Computed values

At the r2SCAN level, Ti2Ga2La8O19 in Pm shows a magnetic moment of 0.0 Bohr magnetons per atom.

According to HSE06, Cs2Bi2O5 in Imma has a calculated bandgap energy of 0.0 eV.

According to r2SCAN+rVV10, without spin-orbit coupling, averaged at 300 K, over all directions, ZnBeSe2 in I-42d has a mean hole effective mass mh* of 0.63 m0.

At the G0W0@r2SCAN (with r2SCAN's spin-orbit coupling added) level, Be3SrO4 in P-62c shows a calculated smallest direct gap from G0W0 with spin-orbit coupling of 6.78 eV and a calculated ΔEg (direct minus fundamental, SOC-corrected G0W0) of 0.00 eV.

At the r2SCAN level, NiRh2O4 (nickel rhodite) in I4_1/amd shows a calculated minimum direct energy gap of 0.78 eV.

According to r2SCAN, HgRh2Mg3 in C2/m has a bulk modulus B of 105 GPa.

According to r2SCAN, interstitial H in Ta3YN6 in P2_1/m (remark: in a cell of 40 atoms) has a relaxation volume of one H interstitial of 2.9 Å3.

According to PBEsol, Y8As4S3 in C2/m has a shear modulus μ of 51 GPa and a Young's modulus of 128 GPa.

According to r2SCAN, Zr3YN4 in Pm-3m has a shear modulus μ of 161 GPa and a Young's modulus of 395 GPa.

According to TASK, InY3S6 in Cmc2_1 has a calculated bandgap energy of 3.1 eV.

At the r2SCAN+rVV10, against HSE06's band edges level, a substitutional Bi impurity at the Sn site in SnMgAsP in I2_12_12_1 shows a donor CTL below the CB minimum of 0.91 eV, an acceptor CTL w.r.t. VBM of 1.33 eV and a trap depth of the deepest defect level, relative to the nearest band edge of 0.81 eV.

At the r2SCAN level, V at infinite dilution in Zr4N in Cmce shows a solution energy of V of 0.96 eV, an enthalpy of dissolution per V atom at saturation of 0.96 eV and a relaxation volume of the V solute of -7.2 Å3.